1. Ti2InN in P63/mmc, Fe substituting for Ti, 1 in 16: BEEF-vdW (remark: doubtful: it includes the strain energy of another functional's geometry) ΔE_sub 2.33 eV
2. tetragonal AgGa6 intermetallic in P4/mmm, neutral gallium vacancy defect (Vac_{Ga}) (8-fold site), 28-atom cell, Ga-rich: SevenNet-l3i5 (machine-learned potential) defect formation energy 0.25 eV
3. trigonal ordered NaNbSe1.5S0.5(11-20) surface in P3m1, 5.2 Å film: r2SCAN IP 4.32 eV
4. rhombohedral ordered CaMg0.5Zn1.5 in R-3m, neutral antisite calcium on the magnesium sublattice (Ca_{Mg}), 24-atom cell, from the pure elements: r2SCAN defect formation energy 0.87 eV
5. orthorhombic magnesium zinc oxide Mg2Zn5O7 in Immm, copper substitutional on zinc (Cu_{Zn}) (site 2 of 3), 20% Cu: r²SCAN+rVV10 calculated widest gap in the density of states around E_F 0.711 eV, calculated HOMO-LUMO gap 0.000 eV
6. Heusler TiCo2Ge(110) surface, 8.2 Å film: r2SCAN (remark: doubtful) γ_surf 2.21 J/m2
7. LaAg3Zn2 in P6/mmm, neutral Ag-on-Zn antisite, 36-atom cell: r2SCAN density of states within about 0.4 eV of the Fermi energy 0.543 states/eV per atom
8. orthorhombic cesium platinum telluride Cs2Pt3Te4(110) surface in Fmmm, 12.1 Å film: PBEsol vacuum work function 3.93 eV
9. orthorhombic strontium aluminum sulfide SrAl2S4 in Cccm, neutral sulfur vacancy defect (Vac_{S}) (site 2 of 2), 28-atom cell: RS-DDH calculated widest gap in the density of states around E_F 3.303 eV, calculated HOMO-LUMO gap 3.303 eV
10. monoclinic CaBiS2Cl in C2/m, antimony substitutional on bismuth (Sb_{Bi}), 1 in 6: r2SCAN cell parameter a 13.35 Å, lattice constant b 4.003 Å, cell length c 9.999 Å, avg. dopant–NN distance (5 neighbors) 2.764 Å, ΔV/V (per-atom volumes) -0.144 %
11. hexagonal calcium gold phosphide CaAuP(11-20) surface in P63/mmc, 8.5 Å film: r2SCAN γ_surf 0.91 J/m2
12. monoclinic Sr2ZnPAs(100) surface in P21/m, 14.1 Å film: PBEsol γ_surf 0.41 J/m2
13. tetragonal hafnium titanium vanadium nitride HfTi2V2N5(001) surface in I4/mmm, 10.6 Å film: r2SCAN mean nearest-neighbour (NN) spacing 2.048 Å, geometric slab thickness excluding atomic radii 8.723 Å, closest atom–atom distance 1.966 Å
14. trigonal hafnium boride HfB2 in P-3m1, sulfur substitutional on boron (S_{B}), 1 in 36: SevenNet-0 (machine-learned potential) ΔE_sub 1.95 eV
15. cubic ordered FeIrMnAl0.25Ga0.75 in P-43m: PBEsol density of states within about 0.4 eV of the Fermi energy 0.924 states/eV per atom, near-E_F spin polarization -16.45 %, largest atomic spin magnetic moment 2.825 Bohr magnetons, magnetocrystalline anisotropy energy (positive for an easy axis) 0.000 meV per atom, magnetocrystalline anisotropy constant K (K > 0 for an easy axis) 0.000 MJ/m³, orbital contribution to the magnetic moment of the most magnetic element 0.050 Bohr magnetons
16. tetragonal TiPt2Al intermetallic in P4/mmm, (110) surface, 8.0 Å film: r2SCAN density of states within about 0.2 eV of the Fermi energy 0.737 states/eV per atom
17. MgHf2C in R3m, (11-20) surface, 9.8 Å film: r2SCAN vacuum work function 3.32 eV
18. triclinic ordered SnZr0.5Ti0.5S2Se2 in P-1: vdW-DF-C09 (remark: doubtful: it includes the strain energy of another functional's geometry) E_form -0.91 eV/atom
19. monoclinic Ba2SiO2S2(010) surface in P21/m, 15.1 Å film: PBEsol EA 2.32 eV
20. monoclinic Sc4BBrCl4(010) surface in C2/m, 7.1 Å film: r2SCAN density of states within about 0.2 eV of the Fermi energy 0.565 states/eV per atom
21. LiN3 in R-3m, (11-20) surface, 4.9 Å film: sX-LDA calculated bandgap energy 4.51 eV
22. Y6ZnSe5 in C2/m, neutral Y vacancy (site 1 of 2), 36-atom cell, from the pure elements: MACE-MPA-0 (machine-learned potential) defect formation energy 1.69 eV
23. tetragonal barium palladium indium germanide BaPd2InGe in P4/nmm: PBEsol density of states within about 0.2 eV of the Fermi energy 0.622 states/eV per atom
24. monoclinic sodium lithium zinc selenide NaLiZnSe2(010) surface in C2/m, 8.1 Å film: HSE06 calculated bandgap energy 2.74 eV